Calculated properties

With r²SCAN+rVV10, we obtain for β-Si3N4(0001) precovered with 6.0 F nm⁻² and 6.0 NH nm⁻², with a further 2.7 HF nm⁻² adsorbed (1.50 nm² cell) (remark: a rebuilt layer, which a real surface needn't reach; from a provisional projection) a mean ICOHP of the intact N–Si back bonds before modification, for surface N bonded to 1 H of the added atoms of -8.19 eV and a mean ICOHP of the intact N–Si back bonds after modification, for surface N bonded to 1 added H of -8.79 eV.
With r²SCAN+rVV10, we obtain for an α-cristobalite SiO2(101) slab with 3.7 HF nm⁻² adsorbed on its F-covered face (initially 4.9 F nm⁻²) (1.63 nm² cell) (remark: a rebuilt layer, which a real surface needn't reach; from a provisional projection) an initial mean ICOHP of the O–Si back bonds that survive modification, for surface O that ends up lifted and bonded to 1 added H of -8.97 eV and a bond-averaged ICOHP after modification between a lifted surface O bound to 1 added H and the Si neighbours to which it is still back-bonded of -9.58 eV.
With r²SCAN+rVV10, we obtain for 4H-SiC(0001), with one H on each top Si atom, after adsorbing 12.2 H per nm² (0.98 nm² cell) (remark: a rebuilt layer, which a real surface needn't reach; from a provisional projection; on the hexagonally stacked one of this polytype's two terraces) a mean ICOHP of the intact C–Si back bonds before modification, for surface C bonded to 1 H of the added atoms of -7.08 eV and a mean ICOHP of the intact C–Si back bonds after modification, for surface C bonded to 1 added H of -7.23 eV.
With r²SCAN+rVV10, we obtain for partially Cl-substituted Si(110):H (one H per top Si atom, 9.6 H nm⁻² exchanged for Cl) (1.25 nm² cell) (remark: from a provisional projection) a ⟨ICOHP⟩ of intact Si–Si back bonds, before modification, surface Si sites taking up 1 added Cl of -5.56 eV and a final-state average ICOHP of the unbroken back bonds to Si of surface Si atoms having 1 added Cl neighbors of -5.60 eV.